SiICH3 adsorbed at the Si-terminated ZrSi2(021) surface, indexed with c < a < b by rev-vdW-DF2 → minimum Si-Si bond length between adsorbate and surface 2.41 Å, closest Si(ads)–Zr(surf) contact 3.29 Å, r(C–H) within the adsorbate 1.10 Å, r(C–Si) within the adsorbate 1.89 Å, r(Si–I) within the adsorbate 2.56 Å
SiH3SiH2SiH2* on Ni/Si-terminated NiSi(111) precovered with 8.6 CO/nm², surface cell area 1.16 nm² by rev-vdW-DF2 (remark: the surface itself rearranges; the layer rearranges into a higher form than its reference, and a lower one may exist) → minimum Si-Si bond length between adsorbate and surface 2.40 Å, longest silicon-hydrogen bond length in the adsorbate 1.50 Å, intramolecular Si–Si bond length of the adsorbed species 2.35 Å
SiH3SiH2 adsorbed on Si-terminated tetragonal MoSi2(112) precovered with 8.1 Cl per nm², 1.24 nm² cell by rev-vdW-DF2 (remark: the surface itself rearranges; the layer rearranges into a higher form than its reference, and a lower one may exist; the layer has a lower arrangement that the search missed; may include a further rebuilding of the surface) → minimum Si-Si bond length between adsorbate and surface 2.37 Å, longest silicon-hydrogen bond length in the adsorbate 1.50 Å, intramolecular Si–Si bond length of the adsorbed species 2.35 Å
SiH3SiH2 adsorbed on Si-terminated Mo3Si(110) precovered with 4.4 Cl per nm², 1.35 nm² cell by rev-vdW-DF2 (remark: the layer rearranges into a higher form than its reference, and a lower one may exist; an adsorbate has partly split; an adsorbed state may be short-lived) → minimum Si-Si bond length between adsorbate and surface 2.31 Å, closest Si(ads)–Mo(surf) contact 2.52 Å, closest H(ads)–Mo(surf) contact 1.81 Å, longest silicon-hydrogen bond length in the adsorbate 1.72 Å, intramolecular Si–Si bond length of the adsorbed species 2.70 Å